Calculated properties

PBEsol on r2SCAN geometries predicts that substitutional Mg on the Nb site in amorphous Ni₆₀Nb₄₀ (site average) (remark: the same calculation in r2SCAN missed its lab check; a learned potential made the glass; only 2 sites gave a value; sites were chosen for an easy hop of the host's atom) has an activation energy of the vacancy hop relative to Nb's own (barrier difference less binding) of -0.51 eV.